Simulation summary

| Compound | Symmetry | Case | Method | EA [eV] |
|---|---|---|---|---|
| CaZnAsH | R-3m | (11-20) surface, 10.2 Å film | DFT-HSE06 | 2.7 |
| LaOH (110) surface | F4̄3m, cubic | 9.9 Å thick film | DFT (LDA) | 1.6 |